Computed values

crystal  symmetry  system  method  remark  result
GaAlAs2 (P-4m2) with Be on 3.12% of the Al sites (3.4×10²⁰ cm⁻³)  -  ordered alloy, periodic array of neutral dopants, at the undoped r2SCAN lattice, no spin-orbit coupling  LAK on r2SCAN geometries  not checked against measurements  EF depth below EV (undoped host in the RBA, same hole density p) 0.120 eV; DOS(EF) of the pristine host under equivalent rigid-band hole doping 4.6e+21 per eV per cm³
the third transition state in the aqueous cleavage of the Si-O bond of Si(OSiH3)F2-OSiH3 (a cluster model of SiO2) by H3PO4  -  4 further explicit waters, etchant at 1 mol/L, associative path; at this point: Si-O breaks  B3LYP-D4/C-PCM  -  Si-O bond distance (bond to the leaving group) 2.311 Å; magnitude of the unstable-mode frequency 153 cm⁻¹
AlN (10-10) face with all top aluminum sites singly occupied by OH and all top nitrogen sites singly occupied by hydrogen  -  Ti atom (in C6H18N3Ti; bonded to 3 N, and to O of the surface) of the adsorbed product of the step O-H* + Ti(NMe2)4 → O-Ti(NMe2)3* + HNMe2, at a coverage of 1.08/nm²  HSE06 ΔSCF on r2SCAN+rVV10 geometries  not checked against measurements; the surface is metastable, as it has a lower form; the product may have lower forms; less sure for a transition metal in a compound  core-level Ti 2p3/2 binding-energy shift (relative to Ti bonded to 4 N in gaseous Ti(NMe2)4) 0.54 eV
SiH3CH3* → SiH2CH3* + H* on CsCl-type RuSi(110), Ru/Si termination, 3.1 PF3 per nm² precoverage  -  lateral cell area: 0.97 nm²  optB88-vdW//rev-vdW-DF2  the same calculation in rev-vdW-DF2 missed its lab check on clean surfaces' barriers; it may split as it lands  barrier height from the adsorbed reactant to the transition state 0.28 eV
amorphous In-Ga-Zn oxide (In:Ga:Zn = 3:1:1)  -  In atom (bonded to 6 O at 2.06 to 2.32 Å), defect-free, quenched sample 6  r2SCAN  such values missed their lab check, which had only other elements; a learned potential made the glass  ¹¹⁵In nuclear quadrupole coupling constant (C_Q) -307 MHz; EFG asymmetry parameter η 0.45
monoclinic zirconia  -  Rh_Zr center, charge +2, spin 3/2, about C1 symmetry, nucleus: O with 1 Rh at 2.13 Å and 3 Zr at 2.20 to 2.50 Å, 2.13 Å from the atom with the most spin  r2SCAN on HSE06 geometries  a lower, rearranged state exists  ¹⁷O NQCC -4.34 MHz; local spin population from Voronoi analysis 0.055 electrons
MFM capacitor at V = 0 (film: Pca21 HfO2 (001), both electrodes: TiN (111) with Ti termination)  -  8 cation planes thick, rock-salt TiN strained to fit the film, abrupt single-domain model, polarization counted from cubic fluorite, with 1/2 O removed and 1/2 N added for each outermost cation at its top interface, polarized away from the top interface, at the interface that the polarization points away from  r2SCAN+rVV10  not checked against measurements  height of the film's outermost O atom relative to its last cation plane 1.63 Å
magnesium oxide  Fm-3m  Ag_Mg center, charge +1, spin 1, about Oh symmetry, nucleus: Mg with 6 O at 2.06 to 2.11 Å, 4.25 Å from the atom with the most spin, mean of 6 alike  PBEsol on HSE06 geometries  the isotropic part lacks core polarization  ²⁵Mg Fermi contact term a_iso -1.12 MHz; anisotropic ²⁵Mg hyperfine coupling constant b (A∥ = a + 2b) -0.27 MHz
fcc silver  -  diffusion of the Nb_Ag-V_Ag complex, path: the lowest for long-range travel  r2SCAN  -  diffusion barrier 0.86 eV
amorphous Ga-Zn oxide (Ga:Zn = 5:1)  -  Ga atom (bonded to 4 O; 2.32 Å from the defect) at an O vacancy with two H 2.7 and 4.2 Å away (charge +2; as one H on metal and a hydroxyl; the missing O was bonded to 3 Ga; the metals nearest to the vacant site are Ga at 2.0 Å, Ga at 2.1 Å, Ga at 2.4 Å, Ga at 2.8 Å and Ga at 3.4 Å)  r2SCAN  such values missed their lab check; a learned potential made the glass  ⁷¹Ga QCC (C_Q) -14.7 MHz; EFG asymmetry parameter η 0.42
CHOH adsorbate on the Si termination of HfSi(210) (axis convention b < c < a)  -  -  r2SCAN+rVV10//rev-vdW-DF2  the same calculation in rev-vdW-DF2 missed its lab check  formation energy referenced to gas-phase CH4, H2O and H2 1.24 eV
disilicon dinitride oxide  Cmc2_1  As_i center, at the energy minimum of the migration path  r2SCAN  a rival form or path lies close; not checked against measurements  lowest principal value of the defect elastic dipole, q = +1, Fermi energy at the valence-band maximum (expansion positive) 0.3 eV; intermediate principal component of the defect elastic dipole in charge state +1, Fermi energy at the valence-band maximum, positive for a defect that expands the host 5.4 eV; maximum eigenvalue of the elastic dipole tensor Pij for q = +1 and EF = E_VBM (positive = expansive) 11.7 eV
a-In-Zn-O (cation ratio In:Zn = 1:3)  -  Zn atom (bonded to 4 O; 3.78 Å from the defect) at interstitial H (charge +1; as a hydroxyl; nearest metals Zn at 2.2 Å, Zn at 2.5 Å, In at 2.7 Å, In at 2.8 Å and Zn at 2.8 Å)  LAK on r2SCAN geometries  such values missed their lab check; a learned potential made the glass  electric quadrupole interaction constant C_Q(⁶⁷Zn) 15.7 MHz
amorphous HfO2 with 6.7 OH groups per square nanometer  -  reaction O-H* + ZnEt2 → O-ZnEt* + C2H6 (first ligand exchange), lateral cell area of 1.19 nm²  r2SCAN+rVV10  one patch of a glass that a learned potential made  d(H–C) at the TS (bond formed) 1.46 Å; d(Zn–O) at the TS (bond formed) 2.64 Å; TS bond length of the O–H bond that is cleaved 1.21 Å; TS bond length of the Zn–C bond that is cleaved 2.11 Å; lower bound on the imaginary frequency of the transition state 1027 cm⁻¹
C interstitial near the nitrided SiO2/4H-SiC interface on the polar faces  -  5.6 Å into the amorphous SiO2 from interface 2, the C face, (000-1), of 4H-SiC against nitrided SiO2, bonded to 2 O + 1 Si at charge +2, bonded to 1 O + 2 Si at charge -2  HSE06  one site in one model; includes a wider rearrangement of the stack; not converged with the cell's size; this method missed its lab check; includes rebonding  mass-weighted distortion ΔQ (+2/0) 16.4 amu^½ Å
gaseous Fe(CO)4(PMe3)  -  name: tetracarbonyl(trimethylphosphine)iron  ωB97X-D3(BJ)  -  zero-point vibrational energy (ZPVE) 4.117 eV